First-principles data

compound & space group & system & theory & distance between the Ga-N neighbours that the load stretches most (at 0% mean linear strain) [Å] & distance between the Ga-N neighbours that the load stretches most (at 0.8% mean linear strain) [Å] & distance between the Ga-N neighbours that the load stretches most (at 2% mean linear strain) [Å] & distance between the Ga-N neighbours that the load stretches most (at 4% mean linear strain) [Å] & distance between the Ga-N neighbours that the load stretches most (at 6% mean linear strain) [Å] & distance between the Ga-N neighbours that the load stretches most (at 8% mean linear strain) [Å] \\
\hline
GaN (gallium nitride) & P6$_3$mc & wurtzite structure, in hydrostatic tension & r²SCAN & 1.955 & 1.971 & 1.995 & 2.038 & 2.079 & 2.119 \\